Crystal	Space group	Functional	Remark	Result
B3CoTa2	#191	r2SCAN	-	net magnetic moment 0.0 μB per atom
CdS(10-10) [P6_3mc]/RbYS2(0001) [R-3m] stack	-	r2SCAN+rVV10	-	work of separation 0.304 J/m²; shortest distance across 3.52 Å; interface dipole 2.40 eV
C10Pa4Y3	#139	r2SCAN	-	strain at the best match to diamond(001) that keeps its symmetry 1.0 %; strain at the best simple match to diamond(001) that keeps its symmetry 1.0 %; strain at the best simple match to diamond(001) 1.0 %
In0.5625Ga0.4375As/GaAs0.4375Sb0.5625 on InP(001)	-	HSE06 + SOC	-	electron barrier from the first layer into the second 0.524 eV; hole barrier from the first layer into the second -0.433 eV; theoretical first layer's gap 0.601 eV; theoretical second layer's gap 0.693 eV
Hf3AlN(001) [Cmcm]/AlN(10-10) [P6_3mc] stack	-	r2SCAN+rVV10	-	shortest distance across 1.96 Å; interface dipole 0.407 eV
Hf5Ge3(0001) [P6_3/mcm]/Si3N4(0001) [P6_3/m] stack	-	r2SCAN+rVV10	this method failed a lab check: work of separation	work of separation 4.01 J/m²
bilayer with GaS on top of SbI3	-	r2SCAN+rVV10 with HSE06 band edges	-	electron barrier from the lower sheet into the upper 0.510 eV
AlGaN (Al content 18.75%)–InGaN (In content 37.5%) heterointerface, coherently strained to (0001)-oriented In0.1Ga0.9N	-	HSE06 + SOC	-	electron barrier from the first layer into the second -1.09 eV; theoretical first layer's gap 3.39 eV; theoretical second layer's gap 1.87 eV
Al(100) [Fm-3m]/CaHCl(001) [P4/nmm] stack	-	r2SCAN+rVV10	-	shortest distance across 3.59 Å; interface dipole 0.198 eV
amorphous SiO2/HfO2 with an oxide layer of 75% Lu and 25% P	-	r2SCAN	a learned potential made the glass	added thickness 2.86 Å; energy per cation from its crystalline oxide -0.124 eV
Im-3m W(110) on I4/mmm TiGa3(001)	-	r2SCAN+rVV10	-	work of separation 4.93 J/m²; shortest distance across 2.59 Å; contact potential 0.679 eV
Zr2InN(0001) [P6_3/mmc]/B6P(0001) [R-3m] stack	-	r2SCAN+rVV10	this method failed a lab check: work of separation	work of separation 4.47 J/m²